Formula & Case & Method & Remark & Result \\
\hline
defect complex of an oxygen vacancy and an added sulfur atom near the a-Al$_2$O$_3$/a-In$_3$GaZn$_2$O$_8$ heterointerface & depth in a-Al$_2$O$_3$ = 0.4 Å, relative to interface 1 & HISS & one site in one model; a lower structure may be missing; the passivant doesn't stay bonded at the defect; its depth differs with its charge; not checked against measurements & passivation reaction energy (negative if exothermic) exchanging atoms with orthorhombic S8 (Fermi level at mid-gap of amorphous In3GaZn2O8) 1.18 eV; passivation reaction energy (negative if exothermic) from H$_2$S, releasing H$_2$, Fermi level at mid-gap of amorphous In$_3$GaZn$_2$O$_8$ 1.68 eV \\
defect complex of an oxygen vacancy and an added sulfur atom near the a-HfO$_2$/a-In$_2$O$_3$ heterointerface & depth in a-In$_2$O$_3$ = 0.6 Å, relative to interface 1 & HISS & one site in one model; a lower structure may be missing; the passivant doesn't stay bonded at the defect; not checked against measurements & passivation reaction energy (negative if exothermic) exchanging atoms with orthorhombic S8 (Fermi level at mid-gap of amorphous In2O3) -1.22 eV; passivation reaction energy (negative if exothermic) from H$_2$S, releasing H$_2$, Fermi level at mid-gap of amorphous In$_2$O$_3$ -0.72 eV \\
defect complex of an oxygen vacancy and an added sulfur atom near the a-Al$_2$O$_3$/a-InGaZnO$_4$ heterointerface & depth in a-Al$_2$O$_3$ = 0.4 Å, relative to interface 2 & DFT (r2SCAN) & one site in one model; includes a wider rearrangement of the stack; an unsure charge correction; a lower structure may be missing; not checked against measurements & passivation reaction energy (negative if exothermic) exchanging atoms with orthorhombic S8 (Fermi level at mid-gap of amorphous InGaZnO4) 0.11 eV; passivation reaction energy (negative if exothermic) from H$_2$S, releasing H$_2$, Fermi level at mid-gap of amorphous InGaZnO$_4$ 0.39 eV \\
a regular Si-Si bond with added S near the interface of SiO2 on Si(001) (model 3) & 1.6 Å into the Si from interface 1 & HISS & one site in one model; not checked against measurements & passivation reaction energy (negative if exothermic) exchanging atoms with orthorhombic S8 (Fermi level at mid-gap of Si) -0.70 eV; passivation reaction energy (negative if exothermic) from H2S, releasing H2 (Fermi level at mid-gap of Si) -0.21 eV \\